Calculated properties

## CH3O* ⟶ CH3* + O* at the Si-terminated (011) facet of RhSi (MnP structure type, lattice constants b < a < c)
harmonic transition-state theory on r2SCAN+rVV10//rev-vdW-DF2 results
remark: the same calculation in rev-vdW-DF2 missed its lab check on barriers
lg(k_fwd/s⁻¹) at 200 °C: -12.5
lg(k_fwd/s⁻¹) at 300 °C: -8.1
lg(k_fwd/s⁻¹) at 400 °C: -5.1
log10 of the reverse rate coefficient in s⁻¹ per surface site at 300 °C, for unit coverages of the reacting species: -7.4

## amorphous InGaZnO4 of low density (4.75 g/cm³), O atom (bonded to 2 Ga and 1 Zn; 2.79 Å from the defect) at an O vacancy holding one H (charge -1; as H on metal; the missing O was bonded to 1 In, 1 Ga and 1 Zn; nearest metals Zn at 1.6 Å, Ga at 2.0 Å, In at 2.5 Å, Ga at 3.2 Å and Zn at 3.7 Å)
LAK on r2SCAN geometries results
remark: such values missed their lab check; a learned potential made the glass; metals trap two of the electrons, and in HSE06 such forms are almost never as stable as charge +1
nuclear quadrupole coupling constant C_Q of ¹⁷O: 4.52 MHz

## Ni (No. 225), Cd solute atom at the (111) surface, unreconstructed vicinal (557), A-type steps, 12.0 Å terraces, Cd adatom attached to the step, one per 7.3 Å of step length
PBEsol results
remark: converged only to about 0.04 eV
work-function shift Δφ with respect to the clean surface: -0.28 eV

## loss of H⁻ from CuHCl on gas-phase electron attachment to leave neutral CuCl
PBE0-D3(BJ)//ωB97X-D3(BJ) results
remark: not checked against measurements
Eth (thermochemical, 0 K): 0.89 eV

## transition state in the aqueous cleavage of the Ta-N bond of TaO(OH)2-NHTaO(OH)2 (a cluster model of the oxidised surface of a nitride of Ta) by acid hydrolysis with H3O⁺, 3 further explicit waters, etchant at 1 mol/L, hydrolysis; at this point: Ta-N breaks
ωB97M-V/SMD//B3LYP-D4 results
Ta-N WBO (bond to leaving group): 0.04
IAO charge on the central Ta atom: 2.06 e
IAO atomic charge on the departing N atom: -0.93 e

## MoH2Cp adsorbed on Si-terminated hexagonal MoSi2(10-11)
RPBE//rev-vdW-DF2 results
remark: the same calculation in rev-vdW-DF2 missed its lab check
formation energy relative to Mo(s), CH4(g) and H2(g): 5.04 eV

## TiN (No. 225), boron trapped by the nitrogen vacancy, B coordination: 6 Ti, incl. E_f(V_N) vs. elemental N, B source: B2H6, H2 released
r2SCAN+rVV10 on rescaled r2SCAN geometries results
remark: not checked against measurements
solution energy without ZPE correction: 2.77 eV
solution energy E_sol with r²SCAN ZPE: 2.46 eV

## a free-standing (011) film of 4 cation layers cut from polar orthorhombic (Pca21) ZrO2, polar axis c, 1×2 cell, with 1 × (O²⁻ added on the positive face and O²⁻ taken off on the negative face) per 76 Å² cell, faces named by its polarization as cut
HSE06 on r2SCAN+rVV10 geometries results
remark: not checked against measurements; the film left that phase as it relaxed, and what it became depends on the search; the k-mesh can miss a band edge
ionization potential (IP) on the positive-polarization side: 7.29 eV
ionization energy (IE) at the face with negative polarization charge: 6.52 eV
E_vac − E_CBM at the positive polar face: 2.43 eV
electron affinity of the negative polar surface: 1.65 eV
calculated energy gap (counting any surface states): 4.86 eV

## bare Si0.5Ge0.5(100), with buckled dimers (p(2×2)) versus amorphous SiO2 with 4.1 OH per nm², initial uptake of GeCl4 with no inhibitor, precursor at 10 Pa
transition-state theory on HSE06-D3(BJ)//r2SCAN+rVV10 (no better than guessing on published processes) results
remark: r2SCAN+rVV10 missed its lab check on sticking probabilities; first steps on ideal surfaces, not a film's selectivity; one patch of a glass that a learned potential made; the reference surface relaxed to a lower form; the slab has a lower form; this approach missed its lab check on selectivity; uptake on SiO2 may be too high
log10 of the uptake rate on bare SiGe over that on SiO2 (400 °C): 6.6
log10 of the uptake rate on bare SiGe over that on SiO2 (500 °C): 5.9
log10 of the uptake rate on bare SiGe over that on SiO2 (600 °C): 5.3

## In4AsP3 (No. 215), B atom occupying a P lattice site, ordered phase of the alloy
r2SCAN+rVV10 results
QTAIM charge of the B atom with the defect in the -1 charge state: -0.77 e
QTAIM charge of the B atom with the defect in the -2 charge state: -0.80 e

## alpha-quartz SiO2, Os atom occupying a Si lattice site, q = +1, S = 1/2, approximately C2 symmetry
PBEsol on HSE06 geometries results
net unpaired spin on all oxygen atoms combined: 0.40 electrons
net unpaired spin on all osmium atoms combined: 0.58 electrons
net unpaired spin on all silicon atoms combined: 0.02 electrons

## a-InZnO (In:Zn = 1:1), O atom (bonded to 2 In and 2 Zn; 2.93 Å from the defect) at interstitial H (charge -1; as H on metal; nearest metals Zn at 1.7 Å, Zn at 1.8 Å, In at 2.8 Å, Zn at 2.9 Å and Zn at 3.1 Å)
HSE06 on r2SCAN geometries results
remark: such values missed their lab check; a learned potential made the glass; usually not the lowest form at this charge
nuclear quadrupole coupling constant C_Q of ¹⁷O: -2.19 MHz

## interstitially O-doped asymmetric Σ75 52.2° (3 -4 0)/(2 -11 10) GB of CsCl-type RuAl, site at rank 3 of 127 in descending stability according to a machine-learned interatomic potential, solute atoms per area 0.75 nm⁻²
PBEsol + Landauer transport results
remark: the same calculation in r2SCAN missed its lab check on pure metals' clean boundaries
ΔRA relative to the clean boundary: 0.11 fΩ m²
specific resistance: 1.39 fΩ m²
average reflection probability R for electrons incident from the (3 -4 0) grain: 65.4 %
average reflection probability R for electrons incident from the (2 -11 10) grain: 65.5 %
Landauer conductance per unit area: 0.4713 ×10¹⁵ S/m²

## scission of surface-bound Rh(CH2CHCH2)(CH2CHCH) into surface-bound Rh(CH2CHCH2) and CH2CHCH on the Al/Rh termination of RhAl(110)
RPBE//rev-vdW-DF2 results
remark: no saddle, as the path falls straight to the products
proposed-path barrier height above the adsorbed initial state: 1.01 eV

## bare Co(0001), C atom (bonded to 3 H and C; one of 2 alike) of intact adsorbed iPrOH, coverage 1.19 per nm²
PBEsol ΔSCF on r2SCAN+rVV10 geometries results
remark: not checked against measurements; the hole is probably overscreened in this small cell
core-level C 1s binding-energy shift (relative to C bonded to 3 H and C in gaseous iPrOH, after adding the adsorbate-free surface's work function): -0.76 eV

## gas-phase reaction MoO2I → MoO2 + I
r2SCAN-D4//PBE0-D3(BJ) results
remark: not checked against measurements
reaction enthalpy at 298 K: 314.8 kJ mol⁻¹

## amorphous In-Ga-Zn oxide (In:Ga:Zn = 2:1:2), O atom (bonded to 2 In and 2 Zn; 3.19 Å from the defect) at an O vacancy holding one H (charge +1; as H on metal; the missing O was bonded to 2 In and 2 Zn; nearest metals In at 2.1 Å, In at 2.3 Å, Zn at 2.5 Å, Zn at 3.1 Å and In at 3.7 Å)
HSE06 on r2SCAN geometries results
remark: such values missed their lab check; a learned potential made the glass
nuclear quadrupole coupling constant C_Q of ¹⁷O: 2.33 MHz

## Si2CN4 (No. 41), interstitial B atom
HSE06 results
remark: a lower state may be missing; the host's gap may be too narrow; this method missed its lab check
(−/2−) defect level above the top of the valence band: 4.16 eV
(−/2−) defect level below the bottom of the conduction band: 1.65 eV

## a rearranged form of bare monoclinic HfO2(001), after adsorbing 11.4 HCl per nm², 1.05 nm² cell
r2SCAN+rVV10 results
remark: a rebuilt layer, which a real surface needn't reach
mean Bader charge before modification of surface O bonded to 1 H of the added atoms: -1.31 e
final-state mean Bader charge of surface oxygen bonded to 1 added H: -1.31 e
initial mean bond distance to back-bonded Hf neighbours, intact bonds, for surface O that takes up 1 added H: 2.055 angstrom
average length of the unbroken O–Hf back bonds after surface modification, for surface O atoms with 1 added H attached: 2.135 angstrom

## Si3N4, primary knock-on nitrogen atom, single run in a 182-atom β-Si3N4 supercell at 0 K, primary knock-on atom on a threefold axis with 3 Si nearest neighbours, launched with 32.6 eV roughly 3° off [11-20], 22° from head-on with one of them, on a line missing the N atom 4.8 Å ahead by 0.2 Å
r2SCAN molecular dynamics results
PKA displacement at t = 293.91 fs: 2.63 angstrom

## Ti(OiPr)4 adsorbed on bare NiSi(010), in the setting Pnma, whose b is the shortest axis, molecular adsorption, coverage 0.44 nm⁻²
r2SCAN+rVV10 results
remark: partly dissociated, with a bond stretched by over 18%; the thin slab distorts; the surface is metastable, as it has a lower form
shortest bond from adsorbate Ti to surface Si: 2.63 angstrom
shortest bond from adsorbate O to surface Ni: 2.02 angstrom
shortest bond from adsorbate O to surface Si: 1.75 angstrom
largest change in Ti–O bond distance upon adsorption: 0.375 angstrom
largest change in C–O bond distance upon adsorption: 0.061 angstrom
largest change in carbon-carbon bond length on adsorption: -0.013 angstrom

## the aqueous cleavage of the Si-O bond of Si(OH)3-OH by water, 3 further explicit waters, in pure water, associative path
ωB97M-V/C-PCM//B3LYP-D4 results
remark: this method missed its lab check
Gibbs free energy barrier at 25 °C (largest rise from the reactants or any preceding minimum): 98.7 kJ mol⁻¹
log10 of the per-bond transition state theory rate in s⁻¹ at 25 °C in pure H2O: -4.5

## reaction cyclo[CH(SiI2)CHCHCHCH]* → cyclo[CH(SiI)CHCHCHCH]* + I* on Si-terminated TaSi2(10-12)
RPBE//rev-vdW-DF2 results
remark: not checked against measurements; the surface itself rearranges
ΔE of reaction with adsorbates at infinite separation: -0.40 eV

## polar orthorhombic (Pca21) Hf0.5Zr0.5O2 with Ca on 3.12% of the cation sites and compensating vacancies on 1.56% of the O sites, (001) film at -2% biaxial strain, one quasi-random Zr16Hf15CaO63 cell, uniform polarization reversal with oxygen crossing the cation planes, through Pbcm
LDA results
remark: not checked against measurements
polarisation switching barrier: 134.2 meV per formula unit
total energy change on polarization reversal with the dopant configuration frozen: 0.7 meV per formula unit
half of the polarisation reversal 2P_s along the c-axis: 66.1 μC/cm²

## Cl-covered Si(001)-2×1, band of the umbrella of GeH3 bonded to Ge (one mode per cell) at the reacting site after the step GeH4(g) + Cl* → GeH3* + HCl(g) (at a surface Ge atom next to Si), 2.4 nm² cell
PBEsol results
remark: the product may have lower forms
harmonic frequency ω: 707 cm^-1

## amorphous Y2Si2O7, reaction Y-O + H2O → Y-OH + H-O of one molecule with one Y-O bond, at one 2.31 Å bond picked as typical, with the attacked Y bonded to 7 O, and the leaving O to 1 Si and 2 Y at angles of 87° and 127° to the bond
PBE0-D3(BJ) on r2SCAN+rVV10 geometries results
remark: the same calculation in r2SCAN+rVV10 missed its lab check on reaction energies; a learned potential made the glass; other bonds change too; the search is unsure in glasses with a metal; the attacked bond doesn't fully break
energy change on reaction, starting from the free gas and the gas-free glass (negative when favoured): 0.16 eV

## H-transfer step from adsorbed CH2CH(C)O to the Rh(211) surface, CH2CH(C)O* → CHCH(C)O* + H*
harmonic transition-state theory on RPBE//rev-vdW-DF2 results
lg(k_fwd/s⁻¹) at 200 °C: 3.2
lg(k_fwd/s⁻¹) at 300 °C: 5.0
lg(k_fwd/s⁻¹) at 400 °C: 6.2
log10 of the reverse rate coefficient in s⁻¹ per surface site at 300 °C, for unit coverages of the reacting species: 6.8

## (Y,Ce):HfO2, tetragonal P42/nmc, 6.25% Y plus 3.12% Ce cation-site substitution with compensating vacancies on 1.56% of O sites, cell and ions relaxed to zero stress, single Hf29Y2CeO63 SQS cell
r2SCAN results
remark: the same calculation in r2SCAN+rVV10 missed its lab check; the tetragonal cell has distorted in this method
relative energy with respect to the ferroelectric Pca2_1 phase: 36.4 meV per formula unit

## bare (0001) surface of α-Al2O3, N atom (bonded to 2 C and Hf, and to Al of the surface; one of 3 alike) of intact adsorbed Hf(NEtMe)4, 0.73 nm⁻² coverage
PBEsol ΔSCF on r2SCAN+rVV10 geometries results
remark: its lab check passed, but had no case like this
BE(N 1s) relative to E_vac of the surface prior to adsorption (single-line experimental calibration): 403.62 eV

## tetragonal SrTiO3 (I4/mcm), Al on Ti's site, charge +1, spin 1, about C1 symmetry, nucleus: Sr with 12 O at 2.66 to 2.86 Å, 2.84 Å from the atom with the most spin
r2SCAN on HSE06 geometries results
remark: some of the distortion may be the host's own; the isotropic part lacks core polarization
isotropic HFC of ⁸⁷Sr: 3.53 MHz
b(⁸⁷Sr) (hyperfine convention A∥ = a + 2b): -0.13 MHz

## H-transfer step from adsorbed CH3CHO to the Ru(0001) surface, CH3CHO* → CH2CHO* + H*
harmonic transition-state theory on rev-vdW-DF2 results
remark: this method missed its lab check on barriers
lg(k_fwd/s⁻¹) at 200 °C: 11.9
lg(k_fwd/s⁻¹) at 300 °C: 12.1
lg(k_fwd/s⁻¹) at 400 °C: 12.2
log10 of the reverse rate coefficient in s⁻¹ per surface site at 300 °C, for unit coverages of the reacting species: 6.9
log₁₀ of the surface reaction probability per collision from the gas phase at 300 °C: 0.0

## Mo(CH2CHCHCH2)2(CH2CHCHCH) adsorbate on Mo(110)
rev-vdW-DF2 results
q_ads (Bader): -3.25 e
adsorption-induced work function change at a coverage of one adsorbate per 1.75 nm²: -0.92 eV
highest-frequency harmonic mode of the adsorbate: 3054 cm^-1